Computed values

PET-MAD-S 1.6 (machine-learned potential) predicts that the (11-20) surface of MgCd3STe3 (P3m1) (4.5 Å film) has a surface energy per unit area of 0.22 J/m². HSE12 predicts that the (100) surface of KLiZnTe2 (C2/m) (6.0 Å film) has a theoretical minimum direct energy gap of 2.552 eV. HSE06 gives a neutral Y vacancy (site 2 of 2) in Y3Cu4Si2 (C2/m) (27-atom cell, from the pure elements) (remark: doubtful: it includes the strain energy of another functional's geometry) a formation energy of 4.23 eV. SOGGA predicts that an isolated sheet of HgTlF₆ (P1̄) (2-layer stack) (remark: doubtful: the average over energy may be far from the value at the Fermi level itself, and can even change the other way) has an average DOS within approximately ±0.2 eV of the Fermi level of 0.572 states/eV per atom. r2SCAN gives LiSc₂BiO₆ (R3) a formation enthalpy of -2.55 eV/atom. r2SCAN+rVV10 predicts that an O substitutional on F (OF) (site 3 of 3) in Ge₂ZrF₈ (C2/m) (on 1 of 32 sublattice sites) has a M_tot per cell of 1 μ_B. r2SCAN predicts that the neutral Te vacancy (VTe) in NaInSeTe (Cc) (32 atoms per supercell) has a mean radial displacement of the defect's first coordination shell (positive outward) of -0.406 Å and a maximum displacement of a host atom from its unrelaxed position of 1.350 Å. PBEsol gives AgAlTe2 (P-4m2) a C44 of 21.46 GPa, a Poisson's ratio (Hill) of 0.354, a polycrystalline longitudinal elastic wave velocity vl of 3.651 km/s, a polycrystalline shear wave velocity of 1.738 km/s and an elastic Debye temperature θD of 187.4 K. SOGGA predicts that a (110)-oriented surface of RbKCdO₂ (I4mm) (thickness t = 5.6 Å) (remark: doubtful: it includes the strain energy of another functional's geometry) has a surface energy per unit area of 0.17 J/m². r2SCAN predicts that BaPd4BiP2 (P4/mmm) has a unit cell dimension a of 4.177 Å and a c-axis length of 9.824 Å. PBEsol gives an Au substitutional on Cu (AuCu) in BaCu₂O₂ (I4₁/amd) (on 1 of 12 sublattice sites) a substitution energy E_sub of 0.46 eV. r2SCAN+rVV10 gives the neutral Co vacancy (VCo) in CoAl₂ (P4/mmm) (24-atom simulation cell, Al-rich chemical potentials) a formation energy of 0.91 eV. PBEsol predicts that a Pb substitutional on In (PbIn) (site 3 of 3) in InAlP₂ (Pm) (on 1 of 6 sublattice sites) has a substitution energy E_sub of 1.49 eV. HISS gives a Sb substitutional on Ni (SbNi) in HfNi₂Si₂ (I4/mmm) (on 1 of 10 sublattice sites) an average DOS within approximately ±0.4 eV of the Fermi level of 0.232 states/eV per atom. PET-OMAD-S (machine-learned potential) predicts that Bi substituting for Se (site 1 of 2) in a sheet of Zr3S2Se4 (1 in 12) has a substitution energy E_sub of 2.69 eV. r2SCAN predicts that the neutral Ni vacancy (VNi) in TaNbCo₅Ni (P4/mmm) (32 atoms per supercell) has an average DOS within approximately ±0.4 eV of the Fermi level of 0.810 states/eV per atom. r2SCAN gives a W substitutional on Al (WAl) (6-fold site) in delta-Pd₂Al₃ (dopant: W, 3.7%) a unit cell dimension a of 4.233 Å, a c-axis length of 5.155 Å, an average distance from the dopant site to its 6 nearest neighbors of 2.603 Å and a ΔV_atom/V_atom of 0.672 %. r2SCAN+SOC predicts that the (11-20) surface of Nb2CuC (P63/mmc) (4.7 Å film) has an average DOS within approximately ±0.2 eV of the Fermi level of 0.751 states/eV per atom. PET-OMAD-S (machine-learned potential) predicts that a Pt substitutional on Pd (PtPd) (site 1 of 3) in Mg₂Pd₈Zn (P4/mmm) (on 1 of 32 sublattice sites) has a substitution energy E_sub of -0.17 eV. HISS gives a neutral Pd vacancy in Mg5PdZn2 (Fmmm) (32-atom cell) an average DOS within approximately ±0.4 eV of the Fermi level of 0.267 states/eV per atom. AM05 predicts that Cu₃TaNbO₈ (P1) (remark: not the ground state) has an average DOS within approximately ±0.4 eV of the Fermi level of 0.415 states/eV per atom, a near-EF spin polarization of -14.11 % and a highest spin moment of any atom of 0.496 μ_B. r2SCAN gives TiVO₃ (P2₁/m) a shortest interatomic distance d_min of 1.908 Å. LDA predicts that CsHSe (R3m) (remark: doubtful: it relaxed to a cell whose proportions differ from the given one's by over 8%; without LO-TO splitting) has a highest phonon wavenumber at q = 0 (without LO–TO splitting) of 2246 1/cm. r2SCAN gives the neutral Ga vacancy (VGa) in Mg₂AuGaSe₄ (I4̄2m) (32 atoms per supercell) a highest spin moment of any atom of 0.117 μ_B. BEEF-vdW gives LuSn2 (Cmcm) an average DOS within approximately ±0.2 eV of the Fermi level of 0.421 states/eV per atom. r2SCAN gives a Bi substitutional on S (BiS) (site 5 of 6) in HgZn₅S₆ (P3m1) (on 1 of 24 sublattice sites) (remark: doubtful: the moment doesn't fit the electron count, so bands are partly filled on this k-mesh) a theoretical energy separation between the highest filled and lowest empty states of 0.000 eV. r2SCAN+rVV10 predicts that BaWO4 (C2/c) has a theoretical width of the largest electronic gap close to EF of 5.219 eV and a theoretical energy separation between the highest filled and lowest empty states of 5.219 eV. HSE06 predicts that Lu₃NiPd₂Pb₃ (P6̄) has an average DOS within approximately ±0.4 eV of the Fermi level of 0.332 states/eV per atom and a ΔH_mix relative to LuNiPb (P6̄2m) and LuPdPb (P6̄2m) of 16.92 meV atom⁻¹. HISS gives Fe2B2O5 (P-1) a highest spin moment of any atom of 3.584 μ_B. PBEsol predicts that TiAu₄ (C2/m) has an average DOS within approximately ±0.4 eV of the Fermi level of 0.713 states/eV per atom. r2SCAN gives a (112̄0)-oriented surface of ScAuGa (P6₃/mmc) (thickness t = 8.8 Å) an average DOS within approximately ±0.2 eV of the Fermi level of 0.541 states/eV per atom. HSE06 gives a P substitutional on C (PC) (next to 6 Nb) in Nb₃WAl₂C₂ (P3m1) (on 1 of 8 sublattice sites) an average DOS within approximately ±0.4 eV of the Fermi level of 0.309 states/eV per atom.